Q: What does HSE06 give for the (100) face of gadolinium palladium silicide (GdPd2Si) (Pnma, orthorhombic) (3.7 Å thick)?
A: The theoretical band gap is 0.00 eV.

Task: estimate the HSE06 result for the (101) face of intermetallic TaSn2 (I4/mcm, tetragonal) (4.3 Å thick) (remark: doubtful: the cells may differ in a second way, such as a distortion that only some of them made, so their differences needn't come from the stated change).
Answer: work function 4.41 eV

Q: What does MACE-MPA-0 (machine-learned potential) give for AlBaAsPO8 (P3m1, trigonal)?
A: The shear modulus (Hill average) is 36.10 GPa, the Young's modulus (Hill average) is 93.03 GPa, the highest zone-centre vibration of the computed cell is 948.8 cm⁻¹, the Poisson's ratio (Hill average) is 0.288, the longitudinal speed of sound in a polycrystal is 5.724 km/s and the transverse speed of sound in a polycrystal is 3.121 km/s.

Task: estimate the LDA result for Zn2CdSTeSe (I212121, orthorhombic) (remark: doubtful: it includes the strain energy of another functional's geometry).
Answer: energy of mixing from CdZn2STe2 and CdZn2SSe2 in the C222 structure 9.316 meV/atom

Task: estimate the r2SCAN result for the (11-20) face of intermetallic CoAg3Al3 (R3m, rhombohedral) (4.3 Å thick).
Answer: largest spin moment on one atom 2.008 μB

Task: estimate the HISS result for the (10-10) face of hafnium vanadium arsenide (Hf6VAs2) (P-62m, hexagonal) (12.7 Å thick).
Answer: theoretical band gap 0.00 eV

Task: estimate the LDA result for the (100) face of alpha-magnesium sesquicarbide (10.5 Å thick).
Answer: electron affinity 3.45 eV

Q: What does HSE06 give for Fe substituting for Nb in WC-type NbN (P-6m2) (1 in 18)?
A: The substitution energy is 2.89 eV.